Simulation summary

C dangling bond (backed by three Si) with added H near the interface of nitrided SiO2 on 4H-SiC(11-20), depth 0.8 Å in 4H-SiC, interface 1; r²SCAN (remark: one site in one model; a lower structure may be missing; the same calculation in HSE06 missed its lab check); reaction energy ΔE for passivation with H2 molecules as the atom reservoir (ΔE < 0 if exothermic, EF at midgap in 4H-SiC): -2.04 eV
Si vacancy with added 2 H near the interface of HfO2/SiO2 on Si(001), top interface SiO2/Si(001), no. 1, 3.0 Å on the Si side; r²SCAN (remark: one site in one model; a nearby site is lower; a lower state of another sort isn't counted; not checked against measurements); E(products) − E(reactants) for passivation by atom exchange with molecular H2, with εF at silicon midgap: -1.83 eV
Sn_Ga-H complex near the a-HfO2/a-InGaZnO4 interface, at a depth of 2.4 Å in amorphous InGaZnO4 from interface 2; HSE (remark: one site in one model; not checked against measurements); passivation reaction energy referenced to H2 molecules, with the Fermi level at mid-gap of amorphous InGaZnO4 (negative = exothermic): -1.81 eV
H-decorated S_Si near the (001) Si–SiO2 interface, depth in Si = 4.0 Å, relative to interface 1; HISS (remark: one site in one model; not checked against measurements); E(products) − E(reactants) for passivation by atom exchange with molecular H2, with εF at silicon midgap: -0.69 eV
an O vacancy with added H near the interface of amorphous Al2O3 on amorphous InGa3Zn2O8, 2.0 Å into the amorphous Al2O3 from interface 1; HISS (remark: one site in one model; the defect moves or rebonds away from this site; an unsure charge correction; a lower structure may be missing; the passivant doesn't stay bonded at the defect; includes a wider rearrangement of the stack; not checked against measurements); passivation reaction energy referenced to H2 molecules, with the Fermi level at mid-gap of amorphous InGa3Zn2O8 (negative = exothermic): -2.04 eV